Simulation summary

Q: What does r2SCAN+rVV10 give for HfCl4 adsorbed on a full inhibitor layer of butanethiol (bound by BuSH → C4H9S* + ½ H2; 5.0 per nm²), less one molecule per cell, on molybdenum (110) surface with an ordered (2×1) oxygen adlayer in three-fold hollows at half-monolayer coverage (1.82 nm² surface unit cell) (remark: not checked against measurements; the reference layer relaxed to a lower form)?
A: The adsorption energy for molecular (undissociated) adsorption, negative if favourable is -0.44 eV.

Q: What does r2SCAN+rVV10 give for dicobalt hexacarbonyl tert-butylacetylene adsorbed on a full inhibitor layer of aniline (bound by aniline → C6H6N* + ½ H2; 5.4 per nm²) on bare Cu(111) (1.48 nm² cell) (remark: not checked against measurements)?
A: The adsorption energy for molecular (undissociated) adsorption, negative if favourable is -0.67 eV.